{"formula": "Ga₁₁Ti₅", "sg": "P4mm", "case": "Mo_Ti defect (site 1 of 5), 20% Mo-doped", "xc": "DFT (r2SCAN)", "D(E) averaged from about 0.4 eV below to about 0.4 eV above EF [states/eV per atom]": 0.408, "spin polarization P close to the Fermi level [%]": 6.64, "net spin magnetic moment per cell [Bohr magnetons]": 0.887, "largest atomic spin magnetic moment [Bohr magnetons]": 0.901}
{"formula": "AgTi₃", "sg": "P4/nmm", "case": "Au_Ag defect, 1 of 8 replaced", "xc": "DFT (r2SCAN)", "D(E) averaged from about 0.4 eV below to about 0.4 eV above EF [states/eV per atom]": 1.095}
{"formula": "Co₇V₃", "sg": "C2/m", "case": "(100) surface plane, d_slab = 6.2 Å", "xc": "DFT (PBEsol)", "remark": "doubtful", "surface energy γ [J m-2]": 2.99}
{"formula": "HfGeSiN₄", "sg": "Cm", "case": "Sn_Hf defect (6-fold site), 1 of 4 replaced", "xc": "hybrid DFT (HSE06)", "calculated maximum gap around the Fermi energy [eV]": 2.972, "calculated HOMO-LUMO energy gap ΔEHL [eV]": 2.972}
{"formula": "NbSn2S6", "sg": "P-31m", "xc": "mBEEF", "D(E) averaged from about 0.2 eV below to about 0.2 eV above EF [states/eV per atom]": 0.230}
{"formula": "ThRaN₂", "sg": "P6₃/mmc", "xc": "DD-RSH-CAM", "calculated maximum gap around the Fermi energy [eV]": 1.318, "calculated HOMO-LUMO energy gap ΔEHL [eV]": 1.318}
{"formula": "AuPt₂Sr₆", "sg": "P3̄1m", "case": "(112̄0) surface plane, d_slab = 3.7 Å", "xc": "HISS", "D(E) averaged from about 0.2 eV below to about 0.2 eV above EF [states/eV per atom]": 0.543}
{"formula": "BiSrCsBr₆", "sg": "P312", "xc": "DFT (r2SCAN)", "formation energy from the elements [eV atom⁻¹]": -1.77}
{"formula": "Cd4Zn2S5Te", "sg": "Cm", "case": "neutral Cd vacancy (site 1 of 4), 24-atom cell, from the pure elements", "xc": "DFT (PBEsol)", "remark": "doubtful: it relaxed to a cell whose proportions differ from the given one's by over 8%", "ΔEf [eV]": 3.33}
{"formula": "AlGaIrCa", "sg": "C2/m", "xc": "vdW-DF-cx", "D(E) averaged from about 0.2 eV below to about 0.2 eV above EF [states/eV per atom]": 0.475}
{"formula": "Cu₂CaBaSi₂", "sg": "P3̄m1", "case": "Bi_Si defect, 1 of 8 replaced", "xc": "DFT (PBEsol)", "remark": "doubtful", "energy of substitution [eV]": -0.32}
{"formula": "Hf₂YCa₃As₆", "sg": "C2/m", "xc": "HSE12s", "D(E) averaged from about 0.4 eV below to about 0.4 eV above EF [states/eV per atom]": 0.234}
{"formula": "Zn₃Rh₂IrZr₃", "sg": "P31m", "xc": "DFT (PBEsol)", "D(E) averaged from about 0.4 eV below to about 0.4 eV above EF [states/eV per atom]": 0.710}
{"formula": "L12 PtFe₃", "case": "Mg_Pt defect, 1 of 8 replaced", "xc": "PET-OMat-S (machine-learned potential)", "energy of substitution [eV]": 1.23}
{"formula": "Y6RuIn2", "sg": "P31m", "xc": "DFT (LDA)", "D(E) averaged from about 0.4 eV below to about 0.4 eV above EF [states/eV per atom]": 1.263}
{"formula": "ZrAuInTe₃", "sg": "P2₁/m", "case": "(010) surface plane, d_slab = 4.1 Å", "xc": "hybrid DFT (HSE06)", "ionisation energy [eV]": 5.75}
{"formula": "Cu₂Sr₂SiGe₃", "sg": "Pm", "xc": "DFT (PBEsol)", "V/N [Å³ per atom]": 19.8}
{"formula": "MoNb₂Se₂Te₄", "sg": "P3m1", "case": "Sb_Te defect (site 3 of 4), 1 of 16 replaced", "xc": "hybrid DFT (HSE06)", "remark": "doubtful: the cells may differ in a second way, such as a distortion that only some of them made, so their differences needn't come from the stated change", "D(E) averaged from about 0.4 eV below to about 0.4 eV above EF [states/eV per atom]": 0.447}
{"formula": "scheelite-type VHoO₄", "case": "(001) surface plane, d_slab = 11.1 Å", "xc": "hybrid DFT (HSE06)", "ionisation energy [eV]": 8.30}
{"formula": "RuSrGe₃", "sg": "I4mm", "case": "(100) surface plane, d_slab = 13.3 Å", "xc": "DFT (r2SCAN)", "mean NN distance [Å]": 2.584, "separation of the film's two opposite outermost atomic planes [Å]": 11.27, "shortest nearest-neighbor distance [Å]": 2.373}
{"formula": "rock-salt PbSe", "sg": "Fm3̄m", "case": "Te_Pb defect, 1 of 16 replaced", "xc": "TM", "remark": "doubtful: it includes the strain energy of another functional's geometry", "energy of substitution [eV]": 1.99}
{"formula": "Zr4NiBi2", "sg": "I4/mcm", "case": "(101) surface, 11.5 Å film", "xc": "hybrid DFT (HSE06)", "D(E) averaged from about 0.2 eV below to about 0.2 eV above EF [states/eV per atom]": 0.592}
{"formula": "Ba2CoN2", "case": "(001) film, about 13 Å thick (on the ordered crystal's own axes), with C for the outermost N", "xc": "PBEsol+DMFT", "max. long-lived d moment (PM state) [Bohr magnetons]": 1.735, "maximum short-time (τ = 0) d-shell moment [Bohr magnetons]": 2.066}
{"formula": "ZnCuRhY₃Mg₃", "sg": "P3", "xc": "DFT (r2SCAN)", "a-axis lattice constant [Å]": 7.578, "length of lattice vector c [Å]": 3.908}
{"formula": "Ca₄SrO₅", "sg": "C2/m", "case": "P_O defect (next to 4 Ca and 2 Sr), 1 of 15 replaced", "xc": "SevenNet-0 (machine-learned potential)", "energy of substitution [eV]": 6.52}
{"formula": "PdPt₅", "sg": "P4/mmm", "case": "(110) surface plane, d_slab = 7.8 Å", "xc": "GAM", "remark": "doubtful: it includes the strain energy of another functional's geometry", "surface energy γ [J m-2]": 1.57}
{"formula": "Zn₂Co₃Ge₂", "sg": "R3̄m", "case": "(0001) surface plane, d_slab = 12.9 Å", "xc": "DFT (r2SCAN)", "surface energy γ [J m-2]": 1.44}
{"formula": "α-BiSeO₃Cl", "case": "neutral Seᵢ defect, 24 atoms per supercell, pure elements as reference", "xc": "hybrid DFT (HSE06)", "ΔEf [eV]": 1.88}
{"formula": "SnSi3", "sg": "Pm", "case": "neutral Si vacancy (site 2 of 9), 24-atom cell", "xc": "DFT (LDA)", "D(E) averaged from about 0.4 eV below to about 0.4 eV above EF [states/eV per atom]": 0.195}
{"formula": "Zn₂Cd₃MgO₆", "sg": "R3", "case": "neutral V_O defect (site 4 of 4), 24 atoms per supercell, pure elements as reference", "xc": "DFT (LDA)", "remark": "doubtful: it includes the strain energy of another functional's geometry", "ΔEf [eV]": 3.13}
{"formula": "Zn₂AgSc", "sg": "Fm3̄m", "case": "neutral V_Ag defect, 32-atom supercell", "xc": "DFT (LDA)", "D(E) averaged from about 0.4 eV below to about 0.4 eV above EF [states/eV per atom]": 0.458}
{"formula": "SnPb₂S₂Se", "sg": "P3̄m1", "case": "(101̄0) surface plane, d_slab = 10.9 Å", "xc": "DFT (r2SCAN)", "calculated Eg (direct) [eV]": 0.982}